Within optB88-vdW, La3Ni2O7 (La327) (I4/mmm, no. 139) (remark: doubtful: it includes the strain energy of another functional's geometry) is found to have a ΔHf of -2.78 eV/atom.
Measurements on unstrained MgSe (zinc blende, F-43m) find a band gap of 4.05 eV (300 K). Within DSH, zinc blende magnesium selenide (+3% biaxial strain in the (001) plane) is found to have a computed minimum direct band gap of 4.287 eV and a median optical transition energy of 8.055 eV.
Ca2CuInO3S (P4/nmm, no. 129) was studied in DFT-HSE06, where its volume equals 15.2 Å³/atom.
Within DFT-PBEsol, Li5PSe (P4/mmm, no. 123) is found to have an elastic Debye temperature θD of 520.3 K.
Sr2FeMoO6 (SFMO) (I4/mmm, no. 139) was studied in BEEF-vdW, where its electronic density of states near the Fermi level (within about 0.4 eV) equals 0.207 states/eV per atom, its spin polarization P close to the Fermi level equals -90.21 % and its maximum local spin moment equals 3.743 μ_B.
Ti2InN (R3m, no. 160) (-4.5% biaxial strain in the (11-20) plane, other dimensions held) was studied in DFT-r2SCAN, where its avg. NN distance rNN equals 2.229 Å, its distance from indium to the closest atom in its first coordination shell equals 2.842 Å and its longest In bond length in the first coordination shell equals 3.064 Å.
Within HISS+SOC, ScPt5Sb (P4/mmm, no. 123) (+1.2% uniaxial strain along [100]) is found to have a computed E_gap of 0.00 eV.
Within HSE06+D3, Ga5Al3Se7S (P3m1) (at 2 GPa) is found to have a ΔV/V0 of -6.712 %.